Simulation summary

At the PET-OMat-S (machine-learned potential) level, neutral antisite silver on the tin sublattice in Ag1 Li2 Sn1 (Fm-3m) (32-atom cell, from the pure elements) shows a defect formation energy of 0.3 eV.
At the SevenNet-0 (machine-learned potential) level, a neutral Si vacancy in CoNiSi4 (P4/mmm) (24-atom cell, from the pure elements) shows a defect formation energy of 0.8 eV.
According to r2SCAN, neutral antisite tin on the niobium sublattice in A15 Nb3Sn (32-atom cell, Sn-rich) has a defect formation energy of 0.1 eV.
At the PBE level, a neutral As vacancy in cubic BAs (F-43m) (54-atom cell, B-rich) shows a defect formation energy of 5.3 eV.
At the PBEsol level, a neutral Ta vacancy in TiTaC (Imma) (24-atom cell, from the pure elements) shows a defect formation energy of 4.3 eV.
At the PET-MAD-S 1.6 (machine-learned potential) level, a neutral zinc-site vacancy in C15 HfZn2 (Fd-3m) (24-atom cell, Hf-rich) shows a defect formation energy of 1.5 eV.
According to SevenNet-l3i5 (machine-learned potential), neutral antisite zirconium on the manganese sublattice in cubic Laves phase ZrMn2 (24-atom cell, Zr-rich) has a defect formation energy of 1.2 eV.
According to PET-MAD-S 1.6 (machine-learned potential), a neutral tantalum-site vacancy in β-Ta2N (27-atom cell, N-rich) has a defect formation energy of 0.9 eV.
According to PBEsol, a neutral silicon-site vacancy (next to 4 Si, 3 Ti and 1 Zr) in ordered Zr0.25Ti0.75Si2 (Amm2) (36-atom cell, from the pure elements) has a defect formation energy of 1.5 eV.
According to PET-MAD-S 1.6 (machine-learned potential), neutral antisite ruthenium on the iridium sublattice (next to 7 Al and 1 Ru) in Al4 Ir2 Mo1 Ru2 (P3m1) (36-atom cell, from the pure elements) has a defect formation energy of 1.3 eV.
According to r²SCAN+rVV10, a neutral H interstitial in Sr3Ir2O7 (Ccce) (48-atom cell, from the pure elements) (remark: doubtful: it includes the strain energy of another functional's geometry) has a defect formation energy of 0.1 eV.
At the PBE level, a neutral germanium-site vacancy in C3 Ge1 Si3 Sn1 (P3m1) (under -1.5% of biaxial strain in the (0001) plane (on the ordered crystal's own axes), 32-atom cell, from the pure elements) (remark: doubtful: it includes the strain energy of another functional's geometry) shows a defect formation energy of -3.2 eV.
According to r2SCAN, a neutral iridium-site vacancy in Ir2 P1 (Fm-3m) (24-atom cell, P-rich) has a defect formation energy of 0.8 eV.
According to PBE, neutral interstitial oxygen in half-Heusler TiPtSn (24-atom cell, from the pure elements) has a defect formation energy of -0.5 eV.
At the PBE level, a neutral scandium-site vacancy in rocksalt ScN (Fm-3m) (32-atom cell, Sc-rich) shows a defect formation energy of 9.1 eV.
According to rev-vdW-DF2, a neutral Sb vacancy (next to 4 Se and 2 Te) in BiSb3Se3Te3 (P1) (30-atom cell, from the pure elements) (remark: doubtful) has a defect formation energy of 1.5 eV.